compound  symmetry  method  remark  result
RuLa32Te23  I-4, No. 82  r²SCAN+rVV10  -  formation energy -1.50 eV per atom
Ti4CuAl11  I4/mmm  DFT-r2SCAN  -  density 3.78 g/cm³; energy above competing phases 0 meV/atom; cohesive energy 4.33 eV/atom; states at Fermi level 0.38 per eV per atom
Cu8Bi22YGdO48  P1, No. 1  r²SCAN+U  the magnetic order is undecided  largest atomic moment 6.87 μB; magnetisation 0.07 T; lead of parallel spins over the best other order 0.0 meV per magnetic atom
Zr3MgCeN6  R3m, No. 160  DFT-r2SCAN  -  density 5.51 g/cm³; energy above competing phases 48 meV/atom; cohesive energy 6.34 eV/atom